Computed values

* La₂RuAlO₆ in P4/mmm, no. 123, under 4.5 GPa: CHGNet 0.3.0 (machine-learned potential) volume per atom 12 Å^3/atom